Q: What does DFT (r2SCAN) give for KBaPb2Hf2TiTaS12 (P-1)?
A: The average volume per atom is 23.4 A^3/atom.

Q: What does r²SCAN+U give for Na3CaFe2(PO4)3 (R-3c)?
A: The modulus of rigidity (G) is 29 GPa and the elastic modulus (E) is 80 GPa.

Q: What does DFT (r2SCAN) give for cadmium aluminum sulfide (Cmcm)?
A: The ΔHf is -1.12 eV atom⁻¹.

Task: estimate the DFT (r2SCAN) result for Cu2InAlSe4 (I-4).
Answer: average volume per atom 23.1 A^3/atom